First-principles data

Task: estimate the r2SCAN+rVV10 result for Ag2CdGeSe2Te2 (C2).
Answer: specific heat at constant volume at 298 K 0.237 J/g·K

Q: What does r2SCAN give for InAlP2 (P-4m2)?
A: The specific heat at constant volume at 298 K is 0.423 J/g·K.

Q: What does r2SCAN give for FeGeRuTi (F-43m)?
A: The specific heat at constant volume at 298 K is 0.324 J/g·K.

Task: estimate the r2SCAN result for CuLu2O14S2Te2 (P-1).
Answer: specific heat at constant volume at 298 K 0.386 J/g·K

Q: What does r2SCAN+rVV10 give for InSe3 (P1)?
A: The specific heat at constant volume at 298 K is 0.272 J/g·K.

Task: estimate the r2SCAN result for wurtz-stannite CdGeLi2S4.
Answer: specific heat at constant volume at 298 K 0.532 J/g·K

Q: What does r2SCAN give for BeF3K (P2_12_12_1)?
A: The specific heat at constant volume at 298 K is 0.912 J/g·K.

Task: estimate the r2SCAN+rVV10 result for BiITe (P3m1).
Answer: specific heat at constant volume at 298 K 0.159 J/g·K

Q: What does r2SCAN+rVV10 give for Ga2SSe2 (I4_1md)?
A: The specific heat at constant volume at 298 K is 0.350 J/g·K.

Task: estimate the r2SCAN result for CaZnO2 (Pnma).
Answer: specific heat at constant volume at 298 K 0.603 J/g·K

Q: What does r2SCAN give for Sr6ScAl(BO3)6 (R-3)?
A: The specific heat at constant volume at 298 K is 0.558 J/g·K.

Task: estimate the r2SCAN result for Ge2O7Sr3 (I4/mmm).
Answer: specific heat at constant volume at 298 K 0.462 J/g·K

Task: estimate the r2SCAN+rVV10 result for zincblende GaSb.
Answer: specific heat at constant volume at 298 K 0.248 J/g·K

Task: estimate the r2SCAN result for AlCu2O7Sr2Y (Ima2).
Answer: specific heat at constant volume at 298 K 0.490 J/g·K

Task: estimate the r2SCAN result for K2O6Se2Zn (R-3m).
Answer: specific heat at constant volume at 298 K 0.557 J/g·K

Q: What does r2SCAN give for AsBePSn (I2_12_12_1)?
A: The specific heat at constant volume at 298 K is 0.361 J/g·K.

Task: estimate the r2SCAN+U result for RbCr(C2O4)2·2H2O (C2/m).
Answer: specific heat at constant volume at 298 K 0.774 J/g·K

Task: estimate the r2SCAN+rVV10 result for Ge2Rb2S5 (C2/c).
Answer: specific heat at constant volume at 298 K 0.428 J/g·K

Q: What does r2SCAN give for BO3S3Sm3 (P-1)?
A: The specific heat at constant volume at 298 K is 0.326 J/g·K.

Q: What does r2SCAN give for LaZrF7 (P21)?
A: The specific heat at constant volume at 298 K is 0.536 J/g·K.

Task: estimate the r2SCAN+U result for CoMg14O16V (P4/mmm).
Answer: specific heat at constant volume at 298 K 0.841 J/g·K

Task: estimate the r2SCAN+rVV10 result for Cl6Cs2Ge (Fm-3m).
Answer: specific heat at constant volume at 298 K 0.385 J/g·K

Task: estimate the r2SCAN+rVV10 result for SrCa2Sb2 (P-3m1).
Answer: specific heat at constant volume at 298 K 0.293 J/g·K

Task: estimate the r2SCAN+rVV10 result for Ni(C2H8N2)(C2O4) (C2/m).
Answer: specific heat at constant volume at 298 K 0.936 J/g·K

Task: estimate the r2SCAN result for O5Pb2Te (C2/c).
Answer: specific heat at constant volume at 298 K 0.260 J/g·K

Task: estimate the r2SCAN+rVV10 result for alpha-GeTe (R3m).
Answer: specific heat at constant volume at 298 K 0.243 J/g·K

Q: What does r2SCAN+U give for Ga2MoO6Sc (C2/c)?
A: The specific heat at constant volume at 298 K is 0.492 J/g·K.

Task: estimate the r2SCAN result for normal spinel In2MgS4.
Answer: specific heat at constant volume at 298 K 0.415 J/g·K

Task: estimate the r2SCAN result for LiO2Tl (I4_1/amd).
Answer: specific heat at constant volume at 298 K 0.358 J/g·K

Task: estimate the r2SCAN+U result for K2NiF4-type CoLaO4Sr (I4mm).
Answer: specific heat at constant volume at 298 K 0.406 J/g·K

Task: estimate the r2SCAN+U result for Cl2Co2O5Sr3 (Imm2).
Answer: specific heat at constant volume at 298 K 0.488 J/g·K

Q: What does r2SCAN+rVV10 give for CaSe2Te2Y2 (P2/m)?
A: The specific heat at constant volume at 298 K is 0.267 J/g·K.